tetragonal LaFe2Sn2 (I4/mmm) by GGA-PBEsol => heat of formation -0.20 eV/atom
tetragonal LaAg2AlIn (P4/mmm), 2 + 2 superlattice by GGA-PBEsol => heat of formation -0.33 eV/atom
A15 Nb3Sb by GGA-PBEsol => heat of formation -0.34 eV/atom
orthorhombic VRh (Cmmm) by HSE => heat of formation -0.58 eV/atom
Rb2Zn2AsP (P-6m2), 1 + 1 superlattice by HSE => heat of formation -0.50 eV/atom
hexagonal YAgGe (P63/mmc) by r2SCAN-L (remark: doubtful: it includes the strain energy of another functional's geometry) => heat of formation -0.58 eV/atom
hexagonal BaSrZr2As4 (P-6m2), 1 + 1 superlattice by GGA-PBEsol => heat of formation -1.15 eV/atom
monoclinic PdAgAuSe (C2/m), 2 + 2 superlattice by GGA-PBEsol => heat of formation -0.04 eV/atom
tetragonal Ag3In (I4/mmm) by GGA-PBEsol => heat of formation -0.07 eV/atom
Ti2Al2N (R-3m) by PET-OMat-S (machine-learned potential) => heat of formation -0.91 eV/atom
trigonal Y2Pt2NiPdIn2 (P3m1), 1 + 1 superlattice by MACE-MPA-0 (machine-learned potential) => heat of formation -0.80 eV/atom
monoclinic Cu2GeS3 by GGA-PBEsol => heat of formation -0.37 eV/atom; vs measured: formation enthalpy -213.7 kJ/mol (298 K, EMF)
Pb3SnSeSTe2 (Pm), 2 + 2 superlattice by WC (remark: doubtful: it includes the strain energy of another functional's geometry) => heat of formation -0.40 eV/atom
monoclinic LaAlSe2 (Pm) by vdW-DF-C09 => heat of formation -1.47 eV/atom
hexagonal Zr6MnInBi (P-6) by r²SCAN => heat of formation -0.25 eV/atom
monoclinic V4MoWMnFe (Pm), 2 + 2 superlattice by r²SCAN (remark: doubtful: the cells may be in different spin or electronic states, so their differences needn't come from the stated change) => heat of formation -0.09 eV/atom
cubic Co3Al (Fm-3m) by MS-PBEl (remark: doubtful: it includes the strain energy of another functional's geometry) => heat of formation -0.30 eV/atom
rhombohedral BaCa2Zn2CdIn (R3m), 1 + 1 superlattice by HSE (remark: doubtful: it includes the strain energy of another functional's geometry) => heat of formation -0.28 eV/atom
monoclinic IrGaSi (P2/m), 1 + 1 superlattice by GGA-PBEsol => heat of formation -0.45 eV/atom
FePtCo2Mn8 (Pm) by GGA-PBEsol (remark: doubtful) => heat of formation -0.03 eV/atom
NbRu2Ti (P4/mmm) by r²SCAN => heat of formation -0.53 eV/atom
orthorhombic Ti2AgAu (Pmm2), 1 + 1 superlattice by AM05 (remark: doubtful: it includes the strain energy of another functional's geometry) => heat of formation -0.16 eV/atom
cubic Pd2AuSn (Fm-3m) by vdW-DF3-opt2 => heat of formation -0.37 eV/atom
NbPt2 (Immm) by BLYP => heat of formation -0.71 eV/atom
CsPbP (R3m) by GGA-PBEsol => heat of formation -0.28 eV/atom
rhombohedral BaCa2Zn2Cd2 (R-3m) by r²SCAN => heat of formation -0.24 eV/atom
hexagonal BaSrAu2Si2 (P-6m2), 1 + 1 superlattice by SevenNet-l3i5 (machine-learned potential) => heat of formation -0.62 eV/atom
tetragonal Fe4MnCoPt4Ni2 (P4mm), 2 + 2 superlattice by r²SCAN => heat of formation -0.24 eV/atom
orthorhombic Pb2CdS3 (Immm) by PET-OMAD-S (machine-learned potential) => heat of formation -0.54 eV/atom
tetragonal Y4CdPdAg2 (P4/nmm), 2 + 2 superlattice by HSE (remark: doubtful: it includes the strain energy of another functional's geometry) => heat of formation -0.53 eV/atom
SiS2, sheet by r2SCAN+D3(BJ) => heat of formation -0.68 eV/atom
rhombohedral Mg4Co2Zn3Cd3 (R-3m), 2 + 2 superlattice by GGA-PBEsol => heat of formation -0.01 eV/atom